Computed values

Task: estimate the rVV10 result for C$_2$F$_6$Hg$_2$O$_6$Se$_2$ (P$\bar{1}$, #2) (at p = 1.5 GPa) (remark: doubtful).
Answer: directionally averaged hole effective mass (harmonic mean) 4.014 m₀

Task: estimate the r2SCAN+D3(BJ)-ATM result for CdHfN$_2$ (P3m1, #156) (with the lattice vectors of ZnHfN$_2$).
Answer: calculated direct gap E$_g$,dir 2.239 eV

Q: What does r²SCAN give for Zr2CoSi2 (C2/m)?
A: The density of states within about 0.2 eV of the Fermi energy is 0.669 states/eV per atom.

Q: What does GGA-PBEsol give for Fe3Mn (P2/m)?
A: The mean bond length between the Mn site and its 8 nearest neighbours is 2.416 Å.

Task: estimate the SevenNet-0 (machine-learned potential) result for Ba$_4$NiTaO$_8$ (Cmmm, #65).
Answer: bulk modulus B 73 GPa

Q: What does SevenNet-l3i5 (machine-learned potential) give for LiSc2RuO6 (C2/m)?
A: The lowest zone-center optical phonon frequency (negative if imaginary) is 60.19 cm^-1.

Task: estimate the SevenNet-l3i5 (machine-learned potential) result for MnFe$_6$Ge$_6$ (P6/mmm, #191) (ε_[11$\bar{2}$0] = -2%, uniaxial).
Answer: strain energy per atom 2.772 meV/atom and uniaxial stress (tension positive) -3.343 GPa

Q: What does PET-MAD-S 1.6 (machine-learned potential) give for Mg$_2$Sc$_2$Ta (I4/mmm, #139)?
A: The volume per atom is 22.1 A^3/atom.

Task: estimate the GGA-PBEsol result for Mg$_4$Sn$_2$STe$_5$ (P3m1, #156).
Answer: volume per atom 26.3 A^3/atom

Task: estimate the rVV10 result for Pb$_2$GeI$_6$ (R$\bar{3}$m, #166).
Answer: ΔE$_f$ -0.89 eV per atom

Task: estimate the CHGNet 0.3.0 (machine-learned potential) result for AgCO3 (R-3c) (+2% biaxial strain in the (0001) plane).
Answer: volume per atom 12.2 A^3/atom

Q: What does r²SCAN give for MnAgCuAl (F$\bar{4}$3m, #216) ((001) in-plane biaxial strain of +2%)?
A: The density of states within about 0.2 eV of the Fermi energy is 0.336 states/eV per atom, the mean Fermi velocity ⟨v$_F$⟩ is 8.259 10⁵ m/s, the spin polarization near the Fermi level is -21.37 %, the highest spin moment of any atom is 3.892 μ_B, the strain energy per atom is 1.428 meV/atom and the mean biaxial stress (tension positive) is 0.964 GPa.